Computed values

free-standing (0001)-cut membrane of corundum-structured Al$_2$O$_3$ (R$\bar{3}$c) comprising 7 cationic layers, indexed on a 4.8 × 4.8 × 13.0 Å cell, 2×2 cell, bare, doped with 2 N for O and 1 O vacancy per 78 Å² cell, dopants in the second cation layer by PBEsol on r2SCAN+rVV10 geometries (remark: not checked against measurements; includes a move of the O vacancy to the surface) -> E$_{sol}$ (NH$_3$ in, H$_2$O out) 3.410 eV per N, doping-induced shift of the dopant-side vacuum level relative to the far-side vacuum level 0.86 eV